{"formula": "bare (0001) surface of α-Al2O3", "case": "surface Al atom (bonded to 3 O, and to Cl of the adsorbate; 0.5 Å above the adsorbate-free surface's top heavy atom; one of 2 alike) beside the adsorbed product of the step HfCl3* → HfCl2* + Cl* (earlier: HfCl4 dissociates at its bond to Cl), coverage 0.73 per nm²", "xc": "r²SCAN+rVV10", "remark": "the product may have lower forms", "minimum bond distance r_min(Al–O) [Å]": 1.76, "maximum Al–O bond length [Å]": 1.77, "interatomic distance of the Al-Cl bond (substrate to adsorbate) [Å]": 2.12}